With LDA, we obtain for the (010) surface of VAgCs2S4 [Fddd] (film thickness 10.5 Å) a computed minimum direct band gap of 0.721 eV.
With r2SCAN+rVV10, we obtain for Sn2Pb2SeS2Te [Amm2] (remark: doubtful: the gap is so narrow that the bands may be inverted) a harmonic average of the effective mass of holes over crystal directions of 0.084 m₀.
With r2SCAN+rVV10, we obtain for Li replacing Al in AlSb (1-in-27 replacement) (remark: doubtful) a ΔE_sub of 1.13 eV.
With GGA-PBEsol, we obtain for the (001) surface of CoSb2-type IrN2 (film thickness 9.3 Å) a computed band-gap energy of 0.00 eV.
With r²SCAN, we obtain for Ge replacing Al (next to 8 Al and 4 V) in Al2V [Fddd] (1-in-32 replacement) a ΔE_sub of 0.53 eV.
Calculations on a neutral O vacancy defect (site 2 of 3) in V2BaO6 [C2/m] (27-atom supercell, referenced to the pure elements) with r²SCAN (remark: doubtful: it includes the strain energy of another functional's geometry) yield a defect formation energy of 4.38 eV.
Calculations on a neutral Se vacancy defect in ScYAsSe [R3m] (52-atom supercell, referenced to the pure elements) with LDA (remark: doubtful: it includes the strain energy of another functional's geometry) yield a defect formation energy of 4.69 eV.
With HSE, we obtain for Y3Si [Pnma] a density of electronic states g(E) within roughly 0.4 eV on either side of the Fermi level of 0.849 states/eV per atom.
With r2SCAN+D3(BJ), we obtain for a two-dimensional structure of Mg2BrI3 [Pm] (3-layer-thick film) a cleaving energy of 0.19 J/m².
With r²SCAN, we obtain for the (11-20) surface of ZrSrPI [R3m] (film thickness 8.1 Å) an E_vac − E_CBM of 2.16 eV.
With MS1, we obtain for a neutral O vacancy defect in Al6Cd4O12S [I-43m] (46-atom supercell, referenced to the pure elements) (remark: doubtful: it includes the strain energy of another functional's geometry) a defect formation energy of 5.43 eV.
With r²SCAN, we obtain for a neutral Sr vacancy defect in SnZn2AuSr [I4mm] (25 atoms per supercell) a mean outward NN displacement Δr around the defect of -0.011 Å and a maximum atomic displacement in the host lattice of 0.269 Å.
Calculations on Mg substituting for Ta in rock-salt TaC [Fm-3m] (1 in 16) with GGA-PBEsol (remark: doubtful) yield a ΔE_sub of 1.98 eV.
Calculations on a (100) film of Zn2InAl2 (about 10 Å thick (on the ordered crystal's own axes), with Mg for the outermost In) with HSE (remark: doubtful) yield a density of electronic states g(E) within roughly 0.2 eV on either side of the Fermi level of 0.382 states/eV per atom.
Calculations on the (110) surface of AlIr3V2 [P4/mmm] (film thickness 3.9 Å) with HSEsol+SOC (remark: doubtful: it includes the strain energy of another functional's geometry) yield a specific surface energy of 3.14 J/m².
Calculations on a neutral Hf vacancy in HfCoNi4 [F-43m] (24-atom cell) with GGA-PBEsol yield a density of electronic states g(E) within roughly 0.4 eV on either side of the Fermi level of 1.405 states/eV per atom, a spin polarization ratio near the Fermi energy of -53.19 %, a total spin moment ms of the cell of 12.25 μ_B and a largest local spin magnetic moment μ_spin of 1.828 μ_B.
Calculations on a neutral O interstitial in Y3ScIr4 [P4/mmm] (32-atom cell, from the pure elements) with GGA-PBEsol yield a defect formation energy of -3.06 eV.
With SOGGA, we obtain for the (11-20) surface of ScLuLa2O6 [P3m1] (film thickness 5.6 Å) an ionization energy of 3.96 eV.
Calculations on Al5CuNi3Ir [P4mm] with LDA yield a density of electronic states g(E) within roughly 0.2 eV on either side of the Fermi level of 0.322 states/eV per atom.
Calculations on Cd replacing In (site 1 of 2) in In2CuAuTe4 [I-4] (25% Cd doping) with GGA-PBEsol yield a computed occupied-unoccupied gap of 0.000 eV.
Calculations on Ga3IrMg3Ge2 [P-62m] with r2SCAN+rVV10 yield a computed band-gap energy of 0.00 eV.
Calculations on BiSb3O2S4 [Cm] with HSE (remark: doubtful: it includes the strain energy of another functional's geometry) yield a Bi2OS2–Sb2OS2 mixing energy (C2/m endmembers as reference) of 22.06 meV/atom.
With LDA, we obtain for a two-dimensional structure of Sn4ZrS10 [C2/m] (2-layer-thick film) a harmonic average of the effective mass of holes over crystal directions of 0.342 m₀.
With r2SCAN+D3(BJ), we obtain for a two-dimensional structure of Ti2NbTe6 [C2/m] (2-layer-thick film) a density of electronic states g(E) within roughly 0.2 eV on either side of the Fermi level of 0.547 states/eV per atom.
Calculations on the (100) surface of TiZrSr2O6 [I4/m] (film thickness 11.2 Å) with HSE yield a computed minimum direct band gap of 4.545 eV.
Calculations on Al5P2As3 [C2] with BEEF-vdW yield a computed band-gap energy of 1.67 eV.
Calculations on a neutral La vacancy defect in Al2ScLa [Fm-3m] (32 atoms per supercell) with optB88-vdW yield a density of electronic states g(E) within roughly 0.4 eV on either side of the Fermi level of 0.701 states/eV per atom.
Calculations on the (11-20) surface of PtY2Te [R-3m] (film thickness 10.2 Å) with HSE yield a WF of 3.41 eV.
Calculations on ZnCd4S5 [R3m] with PET-OMat-S+D3(BJ) (machine-learned potential) yield a bulk modulus K of 61 GPa.
Calculations on V8O [P42/mnm] with PBEsol+DMFT yield a highest long-lived on-site d-electron moment in the paramagnetic (PM) phase of 0.222 μ_B, a max. instantaneous d moment of 1.912 μ_B and a quasiparticle mass enhancement 1/Z of 1.348.
Calculations on Sb replacing Se in plumboselite (Pb3SeO5) (1-in-4 replacement) with r²SCAN (remark: doubtful: it includes the strain energy of another functional's geometry) yield a ΔE_sub of 0.24 eV.
Calculations on the (110) surface of Ga2MnO4 [C2/m] (film thickness 5.7 Å) with GGA-PBEsol (remark: not the ground state) yield a specific surface energy of 0.84 J/m².